rev-vdW-DF2 gives the splitting of surface-bound CuI into adsorbed copper and iodine atoms on Al-terminated CuAl₂(001) in the θ phase (remark: the saddle has no imaginary mode on a rigid slab; the surface itself rearranges) a TS Cu···I distance (bond cleavage) of 3.01 Å, a total net Bader charge of the adsorbed species in the TS geometry of -1.56 e and a ZPE correction to Ea,fwd of 0.00 eV.